DFT results

| compound | space group | functional | remark | net spin moment [μ_B/atom] |
|---|---|---|---|---|
| Pd2B | #205 | DFT-r2SCAN | - | 0.00 |
| Ti8N7 | P4332 | DFT-PBEsol | - | 0.00 |
| cubic Laves phase HfCo2 | - | DFT-r2SCAN | - | 0.68 |
| ZrIBr2 | #5 | r2SCAN+rVV10 | - | 0.00 |
| Tm3Pd2In3 | #189 | DFT-r2SCAN | 4f moments left out | 0.00 |
| Y2Ru3Si3 | Pmmn | DFT-r2SCAN | - | 0.00 |
| K4AlSe3 | #12 | r2SCAN+rVV10 | - | 0.00 |
| Ta2MnSi6 | #71 | DFT-r2SCAN | - | 0.00 |
| Co18Ni14IrCu11 | #160 | DFT-r2SCAN | the magnetic order is undecided | 0.97 |
| Ni19FeO20 | P-1 | r2SCAN+U | - | 0.05 |
| G-phase Hf6Pd16Si7 | - | DFT-r2SCAN | - | 0.00 |
| Pd3Pt3GeSb2 | #189 | DFT-r2SCAN | - | 0.00 |
| AlBF6 | #225 | DFT-r2SCAN | - | 0.00 |
| Ge15As8Te3Br | #223 | r2SCAN+rVV10 | - | 0.00 |
| Ni4GeSi | P-6m2 | DFT-r2SCAN | - | 0.00 |
| Sc3HfC2 | #156 | DFT-r2SCAN | the magnetic order is undecided | 0.16 |